Computed values

| crystal | case | theory | remark | result |
|---|---|---|---|---|
| wurtzite BeO with 4.17% Zn on the cation sublattice | σ = 0, Be46Zn2O48 SQS (one configuration), homogeneous P reversal, wurtzite → h-BN-like → inverted wurtzite | HSE06 on r2SCAN+rVV10 geometries | - | calculated VBM–CBM gap (at the transition state) 7.40 eV |
| antipolar orthorhombic ZrO2 (space group Pbca) doped with Al on 6.25% of cation sites and compensating vacancies on 1.56% of O sites, dopants filling successive adjacent cation planes stacked along the polar-phase b axis | relaxed lattice, Zr30Al2O63 simulation cell | HSE06 on r2SCAN+rVV10 geometries | not checked against measurements | calculated VBM–CBM gap (counting any defect levels) 5.21 eV |
| Ba/Ta-codoped Hf0.5Zr0.5O2 in the antipolar Pbca phase, 6.25 cation% Ba and 12.5 cation% Ta | stress-free, Hf13Zr13Ta4Ba2O64 SQS supercell, one configuration | LDA | not checked against measurements | calculated VBM–CBM gap (counting any defect levels) 2.89 eV |
| K-doped antipolar orthorhombic Pbca Hf0.5Zr0.5O2 with 6.25% K on the cation sites and 4.69% charge-compensating O vacancies on the O sites | stress-free, Hf15Zr15K2O61 SQS supercell, one configuration | PBEsol | not checked against measurements | calculated VBM–CBM gap (counting any defect levels) 3.62 eV |
| Pca2₁ HfO2 with La on 6.25% and Nb on 6.25% of the cation sites | (001) epitaxial film, 0% biaxial strain, alloy modeled by one Hf28La2Nb2O64 SQS | r2SCAN | not checked against measurements | calculated VBM–CBM gap (counting any defect levels) 3.50 eV |
| polar orthorhombic (Pca21) HfO2 with Al on 3.12% of the cation sites, Y on 3.12% of the cation sites and compensating vacancies on 1.56% of the O sites | stress-free, one quasi-random Hf30AlYO63 cell, uniform polarization reversal with oxygen crossing the cation planes, through Pbcm | HSE06 on r2SCAN+rVV10 geometries | - | calculated VBM–CBM gap (at the transition state) 5.24 eV |
| ZrO2:In (Pca2₁, 6.25% cation-site substitution, 1.56% of O sites vacant for charge balance) | epitaxially strained to the (111) plane of the polar phase at +2% biaxial strain, in its own lowest-energy orientation, single Zr30In2O63 SQS | HSE06 on r2SCAN+rVV10 geometries | not checked against measurements | calculated VBM–CBM gap (counting any defect levels) 5.00 eV |
| wurtzite AlN with B on 8.33% of the cation sites and Gd on 8.33% of the cation sites | stress-free, one quasi-random Al40B4Gd4N48 cell, lowest unconstrained path found for polarization reversal in 48 formula units | HSE06 on r2SCAN+rVV10 geometries | 4f levels left out | calculated VBM–CBM gap (at the transition state) 3.90 eV |
| bilayer of GaSe-type GaInS2 (S-Ga-In-S from the bottom) on SnSe2 in AbC AccA stacking | sites labeled bottom to top, uppercase for anions and lowercase for cations, strained to the same lattice parameter | r2SCAN+rVV10 | not checked against measurements | calculated VBM–CBM gap 1.04 eV |
| La/W-codoped Hf0.5Zr0.5O2 in the antipolar Pbca phase, 6.25 cation% La and 3.12 cation% W | stress-free, Zr15Hf14La2WO64 SQS supercell, one configuration | PBEsol | not checked against measurements | calculated VBM–CBM gap (counting any defect levels) 2.56 eV |
| Al-doped ferroelectric orthorhombic ZrO2 (Pca2_1, 12.5% of cation sites) with charge-compensating vacancies on 3.12% of the O sites and the dopants successively filling adjacent cation planes perpendicular to the a axis | Zr28Al4O62 cell, zero applied stress, homogeneous P reversal with polar → spacer and spacer → polar layer transformation | HSE06 on r2SCAN+rVV10 geometries | the polar phase is strongly distorted | calculated VBM–CBM gap (at the transition state) 5.08 eV |
| CuSbP2Se6 (monolayer, CuInP2S6-type) | relaxed from a polar starting point, upward polarization | HSE06 on r2SCAN+rVV10 geometries | not checked against measurements; another form is lower than the polar one | calculated VBM–CBM gap 1.98 eV |